At the HSE06+D3(BJ) level, ReMo2S5Te (Cm) (remark: doubtful: the cell and its end members may not have kept one structure) shows a mixing enthalpy with respect to Cm Mo₃S₅Te and Cm Re₃S₅Te of 16.07 meV atom⁻¹.